[r2SCAN] zinc-blende SiGe [F-43m], Mn substituting for Si, 1 in 16: lattice parameter a = 5.557 Å, ⟨d_NN⟩ (dopant site, 4-fold coordination) = 2.470 Å, ΔV/V (per-atom volumes) = 0.723 %